Simulation summary

When Au_5/1T-PtSe2 (monolayer) (adsorbed without reacting with the surface) is calculated with r²SCAN+rVV10 (remark: this method missed its lab check; the flat form isn't level), the energy change on going from the flat-lying to the heaped or upright form is 0.00 eV. We ran rev-vdW-DF2 on an ordered monolayer of the amine C12H27N (R-NH2 → RNH2*, R = dodecyl) on rutile GeO2, clean (110) surface (remark: not checked against measurements; sensitive to the slab's thickness; a small difference, which magnifies errors) and found that its reaction energy per additional molecule as coverage goes from 2.80 to 3.74 nm⁻² (negative if favourable) is -1.6 eV. We ran PBE0-D3(BJ) on r²SCAN+rVV10 geometries on the reaction Ta-N + H2 → Ta-H + H-N of one molecule with one Ta-N bond in a-Ta3N5 (one 2.2 Å bond screened for low saddle-point and product energies, nearest neighbours 6 N for the attacked Ta and 3 Ta for the leaving N, whose remaining bonds lie 94° and 172° from this one) (remark: a learned potential made the glass; the attacked bond doesn't fully break) and found that its calculated gamma-point energy gap of the simulation cell at the TS geometry is 2.95 eV and its calculated zone-center band gap of the reacted supercell is 3.03 eV. When the reaction Ni* + 2 F* + TMEDA(g) → Ni vacancy + NiF2(TMEDA)(g) (TMEDA = tetramethylethylenediamine) at a top Ni atom (originally bonded to 5 F) on NiF2(110) (1.20 nm² cell) is calculated with rev-vdW-DF2//r²SCAN+rVV10 (remark: not checked against measurements; another spin state is close in energy), the overall reaction energy, normalized per atom removed is 2.23 eV. We ran r²SCAN+rVV10 on the reaction Si-O + H2S → Si-SH + H-O of one molecule with one Si-O bond in amorphous SiOCN with 11% H (modelled as Si40O40N18C10H14) (at one 1.61 Å bond picked as typical, with the attacked Si bonded to 2 O, 1 N and 1 C, and the leaving O to 2 Si at an angle of 152° to the bond) (remark: this method missed its lab check on reaction energies; the glass is a bond-switching model; the attacked bond doesn't fully break) and found that its reaction free energy (25 °C, 1 bar of each gas) is 2.58 eV, its reaction free energy (400 °C, 1 bar of each gas) is 3.23 eV and its reaction free energy (900 °C, 1 bar of each gas) is 4.05 eV. We ran binary-encounter-Bethe (BEB) theory on G0W0 levels//ωB97X-D3(BJ) on gaseous CH2OH (name: hydroxymethyl radical) (remark: not checked against measurements) and found that its total EI cross section (70 eV) is 4.84 Å², its total EI cross section (100 eV) is 4.83 Å², its total EI cross section (200 eV) is 3.98 Å², its total EI cross section (500 eV) is 2.41 Å² and its total EI cross section (1000 eV) is 1.48 Å². We ran r²SCAN+rVV10 on rev-vdW-DF2 geometries on an ordered monolayer of the phosphonic acid C7H9O3P (R-PO(OH)2 → RPO3H* + H*, R = benzyl, H* on a surface anion) on rutile SnO2, clean (110) surface (remark: not checked against measurements; sensitive to the slab's thickness; a small difference, which magnifies errors; at one density or more, not every molecule is bonded to the surface; at one density or more, a proton has passed between the heads, so the equation gives their average form) and found that its reaction energy per additional molecule as coverage goes from 3.11 to 4.66 nm⁻² (negative if favourable) is -1.4 eV. When a nitrogen atom occupying a carbon lattice site next to a chlorine atom occupying a carbon lattice site in 4H-SiC (most stable geometry for each charge state) is calculated with DD-r²SCAN (remark: not checked against measurements), the Ω_rel for q = +1 with E_F at the valence-band maximum is 12.4 Å3, the relaxation volume in charge state +1 with the Fermi level at the conduction band minimum is 12.9 Å3, the strain derivative of the defect formation energy, dE_f/dε, for biaxial tension in the (001) plane, q = +1, E_F at the VBM is -378 meV/%, the strain sensitivity of the defect formation energy under [100] uniaxial tensile stress, signed minimum over orientations (q = +1, Fermi level at VBM) is -278 meV/% and the formation energy change per unit tensile strain under [100] uniaxial stress, highest value over orientations, q = +1, E_F at the valence band maximum is -74 meV/%. We ran hybrid DFT (HSE06) on V_C near the interface of SiO2 on the 4H polytype of SiC, (11-20) face (4H-SiC region, 2.3 Å from interface no. 1, 4 Si in the site's first coordination shell) (remark: one site in one model; involves a charge that breaks a bond of the interface's own) and found that its total spin magnetic moment (q = -1) is 1 μB, its shortest distance between Si atoms on opposite sides of the vacancy, charge state -1 is 2.69 Å and its max. Hirshfeld spin per atom (Si, q = -1) is 0.36 μB. When a surface Ge atom (bonded to 3 Ge, and to P of the adsorbate; 0.7 Å below the adsorbate-free surface's top heavy atom) beside intact adsorbed PH3 on clean Ge(100)-p(2×2) surface with asymmetric dimers (at a coverage of 0.78/nm²) is calculated with r²SCAN+rVV10, the shortest Ge–Ge bond length is 2.47 Å, the longest Ge-Ge bond distance is 2.59 Å and the interatomic distance of the Ge-P bond (substrate to adsorbate) is 2.39 Å. When B on Si's site next to O on N's site in Si2N2O (Cmc21) (charge +1, spin 1/2, about C1 symmetry, nucleus: O with 1 B at 1.35 Å and 1 Si at 1.66 Å, 2.47 Å from the atom with the most spin) is calculated with r²SCAN on HSE06 geometries, the C_Q(¹⁷O) is -5.82 MHz and the Voronoi atomic spin population ρ is 0.037 electrons. When the reaction Si-O + NH3 → Si-NH2 + H-O of one molecule with one Si-O bond in amorphous TiSi2O6 (at one 1.6 Å bond picked as typical, with the attacked Si bonded to 4 O, and the leaving O to 1 Si and 2 Ti at angles of 100° and 151° to the bond, in the product) is calculated with r²SCAN+rVV10 (remark: a learned potential made the glass; other bonds change too; the attacked bond doesn't fully break), the Si–O distance (attacked atom to leaving atom) is 1.87 Å, the Si–N_mol distance at the attacked Si is 1.81 Å, the internuclear distance r from the transferred H to the N of the attacking molecule is 2.30 Å and the d(O_leaving–H_transferred) is 0.98 Å.